Formula & Case & Method & Remark & Φ$_{n}$(top interface) − Φ$_{n}$(stoichiometric top interface) [eV] \\
\hline
shorted FeCAP made of (001)-oriented Pca21 Hf$_{0.5}$Zr$_{0.5}$O$_{2}$ and Mo(110) electrodes & 8 cation layers, chemically ordered alloy, body-centered cubic Mo strained into lattice match with the film, sharp-interface monodomain model, P relative to Fm-3m fluorite, top-interface N excess of 1/2 per terminating cation, polarized from bottom to top & RPBE on r2SCAN+rVV10 geometries & not checked against measurements & 0.17 \\
shorted FeCAP made of (001)-oriented Pca21 Hf$_{0.5}$Zr$_{0.5}$O$_{2}$ and W(110) electrodes & 8 cation planes thick, ordered alloy, bcc W strained to fit the film, abrupt single-domain model, polarization counted from cubic fluorite, with W in place of all the outermost cations and 1 O added for each outermost cation at its top interface, polarized toward the top interface & LDA on r2SCAN+rVV10 geometries & not checked against measurements & -0.44 \\
shorted FeCAP made of (111)-oriented Pca21 Hf$_{0.5}$Zr$_{0.5}$O$_{2}$ and Ru(0001) electrodes & 6 cation planes thick, ordered alloy, hcp Ru strained to fit the film, abrupt single-domain model, polarization counted from cubic fluorite, with 1 O removed for each outermost cation at its top interface, polarized away from the top interface & TASK on r2SCAN+rVV10 geometries & not checked against measurements & -0.33 \\